Q: What does r²SCAN ΔSCF on r²SCAN+rVV10 geometries give for an F atom (in C2F3O2; bonded to C; one of 3 alike) of the adsorbed product of the step OH* + CF3COOH → O2CCF3* + H2O on OH-terminated m-ZrO2(-111) (4.5 bridging OH nm⁻²) (surface coverage 0.75 nm⁻²) (remark: not checked against measurements; the product may have lower forms)?
A: The core-level F 1s binding-energy shift (relative to F bonded to C in gaseous CF3COOH) is -1.48 eV, the initial-state part of the F 1s shift (relative to F bonded to C in gaseous CF3COOH) is -0.48 eV and the final-state (screening) part of the F 1s shift (relative to F bonded to C in gaseous CF3COOH) is -1.00 eV.

Task: estimate the r²SCAN ΔSCF on r²SCAN+rVV10 geometries result for an F atom (bonded to Si, and to Mo of the surface; one of 3 alike) of intact adsorbed SiF4 on bare Mo(110) slab (surface coverage 0.89 nm⁻²) (remark: not checked against measurements; at best metastable, as a reacted form is lower).
Answer: core-level F 1s binding-energy shift (relative to F bonded to Si in gaseous SiF4, after adding the adsorbate-free surface's work function) -4.74 eV, initial-state part of the F 1s shift (relative to F bonded to Si in gaseous SiF4, after adding the adsorbate-free surface's work function) -0.61 eV and final-state (screening) part of the F 1s shift (relative to F bonded to Si in gaseous SiF4, after adding the adsorbate-free surface's work function) -4.13 eV

Task: estimate the HSE06 ΔSCF on r²SCAN+rVV10 geometries result for an F atom (bonded to Si of the surface) of reacted hexafluorobutadiene (split into C4F5 (on N) and F (on Si)) on amorphous Si3N4 surface with 4.3 NH2 and 4.3 NH groups per nm² (surface coverage 0.86 nm⁻²) (remark: not checked against measurements; one small patch, and a learned potential made the glass; the surface is metastable, as it has a lower form; other products may be lower).
Answer: core-level F 1s binding-energy shift (relative to F bonded to C in gaseous C4F6, 1.31 Å from its heavy neighbour) -5.23 eV

Q: What does HSE06 ΔSCF on r²SCAN geometries give for interstitial fluorine paired with an arsenic-on-silicon substitution in alpha-quartz silicon(IV) oxide (P3_221) (charge 0, atom: F with 1 As at 1.77 Å, part of the defect) (remark: such values missed their lab check, which had only other elements)?
A: The core-level F 1s binding-energy shift (relative to F on O's site at charge +1) is -5.39 eV.